DFT results

r2SCAN+D3(BJ) gives AlSe (P63mc) (on the lattice of GaSe) a compression modulus of 36 GPa.

SevenNet-0 (machine-learned potential) predicts that NdCuPb (P63/mmc) (remark: not the ground state) has a compression modulus of 62 GPa.

r2SCAN predicts that CoNi12Au3 (P4/mmm) has a compression modulus of 199 GPa.

MACE-MPA-0+D3(BJ) (machine-learned potential) gives HfMnIrGe (F-43m) a compression modulus of 193 GPa.